Calculated properties

Compound & Space group & System & Functional & Remark & Result \\
\hline
gas-phase ligand exchange Si(CH3)3(N(CH3)2) + CH3CH2OH → Si(CH3)3(OCH2CH3) + HN(CH3)2 & - & - & ωB97X-D3(BJ) & - & Si-O distance (new bond in the first product) 1.66 Å; Si-O Mayer bond order (new bond in the first product) 1.13; Hirshfeld charge on the Si in the first product 0.43 e; H-N distance (new bond in the second product) 1.01 Å; H-N Mayer bond order (new bond in the second product) 0.98 \\
ZnTe (F-43m) with Li on 3.12% of the Zn sites (5.6×10²⁰ cm⁻³) & - & periodic array of neutral dopants, at the undoped r2SCAN+rVV10 lattice, no spin-orbit coupling & r2SCAN & the same calculation in HSE06 missed its lab check & calculated change in the band gap on doping (between the host-like band edges) 0.026 eV \\
bare p(2x2) Si(100) slab with buckled Si–Si dimers & - & band of the symmetric Hf-C stretch of CH bonded to two C and Hf (one mode per cell) at the reacting site after the step HfCp(NMe2)3 → Hf(C5H5)(NMe2)2* + NMe2*, 1.2 nm² cell & rev-vdW-DF2 & the product may have lower forms & harmonic wavenumber 304 cm-1 \\
intermediate in the aqueous cleavage of the Ge-Si bond of GeF3-SiH3 (a cluster model of SiGe) by water & - & 3 further explicit waters, in pure water, associative path; at this point: adduct & ωB97M-V/SMD//B3LYP-D4 & - & Ge-O Wiberg bond order (new bond) 0.70 \\
monoclinic HfO2 & P21/c, monoclinic & Lu_Hf–F_O center, charge +1, spin 1/2, on the O site with 3 Hf at a mean 2.08 Å, about C1 symmetry, nucleus: O with 2 Hf at 2.13 to 2.15 Å and 1 Lu at 2.38 Å, with the most spin & DD-PBE0 on HSE06 geometries & - & isotropic ¹⁷O hyperfine coupling a -43.2 MHz; axial ¹⁷O hyperfine coupling b (A∥ = a + 2b) -110 MHz; quadrupole coupling eQVzz/h of ¹⁷O -13.1 MHz; net spin on the atom (in its Voronoi cell) 0.730 electrons \\
Co65Mo35 with an amorphous structure & - & melt-quenched, begun with parallel moments & PBEsol & a learned potential made the glass & shortest distance from Mo to the nearest Mo 2.45 Å; shortest distance from Mo to the nearest Co 2.24 Å; shortest distance from Co to the nearest Co 2.18 Å \\
zinc-blende InP & - & V_P–N_P center, in its lowest form at each charge & HSE06 & - & relaxation volume (charge +1, Fermi level at the valence band top) -31.9 Å³; relaxation volume (charge +1, Fermi level at the conduction band bottom) -17.7 Å³; slope of the formation energy with tensile biaxial strain in the (001) plane (charge +1, Fermi level at the valence band top, minimum over orientations) 76 meV/%; slope of the formation energy with tensile biaxial strain in the (001) plane (charge +1, Fermi level at the valence band top, maximum over orientations) 178 meV/%; slope of the formation energy with tensile strain under uniaxial stress along [110] (charge +1, Fermi level at the valence band top, minimum over orientations) 14 meV/%; slope of the formation energy with tensile strain under uniaxial stress along [110] (charge +1, Fermi level at the valence band top, maximum over orientations) 130 meV/% \\
Co(CO)4_ad on the CoSi(100) facet terminated by both Co and Si and already bearing Cl adatoms at an areal density of 6.8 nm⁻² & - & 1.17 nm² cell & r2SCAN+rVV10//rev-vdW-DF2 & the same calculation in rev-vdW-DF2 missed its lab check on clean surfaces; the surface itself rearranges; the layer rearranges into a higher form than its reference, and a lower one may exist; a pose with a barely broken bond is lower; an adsorbed state may be short-lived; it may split as it lands; the slab's lower magnetic state isn't used & adsorption energy (negative if bound) -1.57 eV \\
C at the Σ3(111)[1-10] coherent twin boundary in fcc Rh & - & 1.33 solute atoms per nm² & RPBE & the same calculation in r2SCAN missed its lab check; the solute's site lies off the boundary plane & segregation energy from its most stable site in bulk Rh (negative if bound) (most stable site) 0.00 eV \\
gaseous CoHBr(CO)2(NO) & - & - & ωB97M-V//ωB97X-D3(BJ) & spin-contaminated & ground-state spin multiplicity 1 \\
zinc-blende AlAs & F-43m, cubic & Al_As, net spin 2 μB at charge +2 and 3 μB at charge +1 & DD-r2SCAN & one charge is never the lowest (negative U); from an extrapolated curve; such values missed their lab check & relaxation energy (charge +2, from the geometry of charge +1) 0.34 eV; Huang Rhys factor (charge +2, from the geometry of charge +1) 23 \\
inward O diffusion at W(100) & - & 1.2 O atoms/nm², from its most stable site on the surface to that up to 2.15 Å deep & r2SCAN+rVV10 + harmonic transition-state theory on rescaled rev-vdW-DF2 geometries and vibrations & the same calculation in rev-vdW-DF2 missed its lab check & log10 of the rate constant in s⁻¹ (200 °C) -41.1; log10 of the rate constant in s⁻¹ (300 °C) -31.8; log10 of the rate constant in s⁻¹ (400 °C) -25.2 \\
bare In0.5Ga0.5As(110) & - & surface In atom (bonded to 3 As, and to N of the adsorbate; 0.4 Å below the adsorbate-free surface's top heavy atom) beside intact adsorbed SiMe2(NMe2)2, coverage 0.69 per nm² & r2SCAN ΔSCF on r2SCAN+rVV10 geometries & its lab check passed, but had no case like this; the alloy is an ordered stand-in & core-level In 3d5/2 binding-energy shift (relative to the substrate's own line) 0.12 eV; initial-state part of the In 3d5/2 shift (relative to the substrate's own line) -0.06 eV; final-state (screening) part of the In 3d5/2 shift (relative to the substrate's own line) 0.18 eV \\
Al1 Ni1 & Pm-3m, cubic & carbon atoms inserted at random interstitial positions, 2.8 per 100 lattice sites, begun on the site that a learned potential chose & r2SCAN on PBEsol geometries & the interstitials may not be on their most stable site; many interstitials left their starting site & change in energy per interstitial (if begun instead on the site that a DFT search chose) 0.02 eV \\
cubic Y2O3 & - & Al_Y–Al_Y center, charge +1, spin 1/2, on the Y site with 6 O at a mean 2.28 Å and the Y site with 6 O at a mean 2.28 Å, about C1 symmetry, nucleus: Y with 6 O at 2.22 to 2.38 Å, 4.68 Å from the atom with the most spin & r2SCAN on HSE06 geometries & a lower, rearranged state exists; the isotropic part lacks core polarization & isotropic ⁸⁹Y hyperfine coupling a -2.13 MHz; axial ⁸⁹Y hyperfine coupling b (A∥ = a + 2b) -1.14 MHz \\
HfO2/SiO2/Si(001) & - & Hf atom (bonded to 6 O at 2.06 to 2.30 Å and 1 Hf at 3.82 Å; 2.0 Å from the defect's centre; 2.2 Å into the amorphous HfO2 from the SiO2/HfO2 interface nearest the channel's upper face) at an O vacancy (charge 0; 1.1 Å into the amorphous HfO2 from the SiO2/HfO2 interface nearest the channel's upper face) in a stack & r2SCAN ΔSCF on HSE06 geometries & atoms' shifts narrowly missed their lab check; one small model of the interface; a final state kept from drawing electrons into an empty level; the frozen core made Hf's shifts 21% too large in test molecules & core-level Hf 4f binding-energy shift (relative to the mean line inside the amorphous HfO2 without the defect) -0.70 eV \\